Computed values

1. unsupported (001) nanosheet comprising 6 cationic layers of orthorhombic Pca21-HfO<sub>2</sub>, polar axis c, at +3% biaxial strain, bare, faces named by its polarization as cut: r²SCAN+rVV10 (remark: not checked against measurements) longitudinal in-plane stress along the cell's 5.17 Å side in an equally strained bulk crystal (tension taken as positive) 13.54 GPa, bulk in-plane stress normal to the 5.17 Å cell axis at the film's strain (negative if compressive) 11.88 GPa, absolute in-plane shear stress of the equally strained bulk along the 5.17 Å lattice vector 0.01 GPa